Calculated properties

Formula  Space group  Functional  Result
rhombohedral ordered YTe₀.₅Se₀.₃₇₅S₀.₁₂₅  R3̄m, rhombohedral  r2SCAN+rVV10  partial DOS of Y 4d states at EF per eV and Y atom 0.55; partial DOS of Te 5s states at EF per eV and Te atom 0.005; partial DOS of Te 5p states at EF per eV and Te atom 0.055; partial DOS of Se 4p states at EF per eV and Se atom 0.032; partial DOS of S 3p states at EF per eV and S atom 0.021
Y4B3C4  P-1  r2SCAN  partial DOS of Y 4d states at EF per eV and Y atom 0.25; partial DOS of B 2p states at EF per eV and B atom 0.11; partial DOS of C 2p states at EF per eV and C atom 0.10
orthorhombic V-Mo compound VMo  Imma, orthorhombic  r2SCAN  partial DOS of V 3d states at EF per eV and V atom 0.78; partial DOS of Mo 4d states at EF per eV and Mo atom 0.33
monoclinic La₂RuGe (lanthanum ruthenium germanide)  P2₁/m, monoclinic  r2SCAN  partial DOS of La 5d states at EF per eV and La atom 0.66; partial DOS of La 4f states at EF per eV and La atom 0.095; partial DOS of Ru 4d states at EF per eV and Ru atom 0.50; partial DOS of Ge 4s states at EF per eV and Ge atom 0.060; partial DOS of Ge 4p states at EF per eV and Ge atom 0.48
ScTiPd4  Cmcm  r2SCAN  partial DOS of Sc 3d states at EF per eV and Sc atom 0.59; partial DOS of Ti 3d states at EF per eV and Ti atom 1.25; partial DOS of Pd 4d states at EF per eV and Pd atom 0.16
monoclinic Ca₃AcTi₄O₁₂ (calcium actinium titanium oxide)  Pm, monoclinic  r2SCAN+U  partial DOS of Ca 3d states at EF per eV and Ca atom 0.013; partial DOS of Ac 6d states at EF per eV and Ac atom 0.019; partial DOS of Ac 5f states at EF per eV and Ac atom 0.018; partial DOS of Ti 3d states at EF per eV and Ti atom 0.67; partial DOS of O 2p states at EF per eV and O atom 0.020
Ta6NbMo2  C2/m  r2SCAN  partial DOS of Ta 5d states at EF per eV and Ta atom 0.92; partial DOS of Nb 4d states at EF per eV and Nb atom 0.82; partial DOS of Mo 4d states at EF per eV and Mo atom 0.54
rhombohedral Ag-Ga-Al compound Ag₂Ga₃Al₆  R3̄m, rhombohedral  r2SCAN  partial DOS of Ag 4d states at EF per eV and Ag atom 0.056; partial DOS of Ga 4s states at EF per eV and Ga atom 0.12; partial DOS of Ga 4p states at EF per eV and Ga atom 0.29; partial DOS of Al 3p states at EF per eV and Al atom 0.24
orthorhombic Rb-In-Bi compound Rb₃In₂Bi₃  Cmcm, orthorhombic  r2SCAN+rVV10  partial DOS of In 5s states at EF per eV and In atom 0.011; partial DOS of In 5p states at EF per eV and In atom 0.009; partial DOS of Bi 6s states at EF per eV and Bi atom 0.002; partial DOS of Bi 6p states at EF per eV and Bi atom 0.13
orthorhombic Ba-Pt-Zn compound BaPtZn₃  Cmcm, orthorhombic  r2SCAN  partial DOS of Ba 5d states at EF per eV and Ba atom 0.74; partial DOS of Pt 5d states at EF per eV and Pt atom 0.23; partial DOS of Zn 3d states at EF per eV and Zn atom 0.007
rhombohedral CoCrTe₆ (cobalt chromium telluride)  R3̄, rhombohedral  r2SCAN  partial DOS of Co 3d states at EF per eV and Co atom 0.40; partial DOS of Cr 3d states at EF per eV and Cr atom 0.30; partial DOS of Te 5s states at EF per eV and Te atom 0.019; partial DOS of Te 5p states at EF per eV and Te atom 0.34
triclinic PtPS₄  P1̄, triclinic  r2SCAN+rVV10  partial DOS of Pt 5d states at EF per eV and Pt atom 1.04; partial DOS of P 3p states at EF per eV and P atom 0.041; partial DOS of S 3p states at EF per eV and S atom 0.60